Computed values

reaction Rh(EtCp)(cod)* + O* → Rh(cyclo[C(CHCH3)CHCHCHCH])(cod)* + OH* on Rh(100), cod: 1,5-cyclooctadiene
functional: optB88-vdW//rev-vdW-DF2
remark: this method puts whole depositions too far uphill; an adsorbed state has a lower form, perhaps behind a barrier; an adsorbate's ring lies on the surface, and has nearly left its metal
energy change of the surface reaction, each species adsorbed on its own: -1.95 eV

clean (010)-oriented β-Ga2O3 surface, etch step *OH + *OH → *O + H2O(g) (H2O forming from OH and a neighbouring OH; once the site has reacted with 2 HF), lateral cell size: 1.37 nm²
functional: rev-vdW-DF2//r2SCAN+rVV10
remark: not checked against measurements; other bonds change too; the initial surface may have a lower form; the surface is metastable, as it has a lower form
reaction energy (to the separated products, at the best site found): 2.29 eV

AlH(CH3)2* → AlH(CH3)* + CH3* step on a mixed Al/Co-terminated CoAl(110) slab carrying 6.6 co-adsorbed CO per nm², periodic surface cell of 0.91 square nanometres
functional: rev-vdW-DF2
remark: this method puts whole depositions too far uphill
energy change of the surface reaction, each species adsorbed on its own: -0.34 eV

elementary step *SiH2F → *SiHF + *H on the Ni/Si-terminated (010) facet of NiSi in the cell setting with b < a < c
functional: RPBE//rev-vdW-DF2
remark: not checked against measurements; a bond is so stretched that an adsorbate may be little more than its pieces
energy change of the surface reaction, each species adsorbed on its own: -0.55 eV